Computed values

Si on C's site near the interface of nitrided SiO2 on the polar faces of 4H-SiC, 0.4 Å into the 4H-SiC from interface 2, the C face, (000-1), of 4H-SiC against nitrided SiO2, at a site bonded to 1 O + 3 Si
functional: HSE06
remark: one site in one model
net spin polarization N↑ − N↓ in charge state +2: 0.00 μ_B
shortest bond length of the Si atom, to O, charge state +2: 1.634 angstrom
IAO atomic charge of Si for the defect in charge state +2: 1.30 e